an O vacancy near the interface between amorphous HfO2 and monolayer MoS2, HfO2 on top (a-HfO2 side, 4.2 Å from interface 1, site with 3 Hf nearest neighbors) was studied in HSE06+D3(BJ) (remark: one site in one model; one charge is only metastable; a lower structure may be missing; this method missed its lab check; includes rebonding), where its vertical level above valence band of monolayer MoS2 (charge +1 to +2) equals 1.18 eV, its relaxation energy after the vertical transition (charge +1 to +2) equals 1.56 eV and its mass-weighted displacement ΔQ between the charge states (+2/+1) equals 11.7 amu^½ Å.